Formula; Space group; Method; B0 [GPa]
AlFeBi2O6; R3, #146; MACE-MPA-0 (machine-learned potential); 105
LiZn; Fd-3m; DFT (PBE); 43
Zr2LaKO6; Fm-3m, #225; r2SCAN meta-GGA; 172
ordered Ta0.25Nb0.75O2; C2/m, #12; MACE-MPA-0 (machine-learned potential); 229
TiMg2GeO6; R3, #146; MACE-MPA-0 (machine-learned potential); 158
VTaN2; Imm2, #44; MACE-MPA-0 (machine-learned potential); 320
stannite-type CZGeSe; -; DFT (PBEsol); 70
Zr3GeO8; Cmmm; rigid-ion Morse (force field); 265